DFT results

r2SCAN+rVV10 gives the etch step *In + *OH + HF(g) + H2O(g) → *In-F + H2O(g) + H2O(g) (HF turning OH into H2O, with H2O as the proton's relay) on hydroxylated In₂O₃(111) (bixbyite) carrying 3.4 bridging OH groups per nm² (1.78 nm² cell) a d(In–F) of the new bond in the product of 2.22 Å.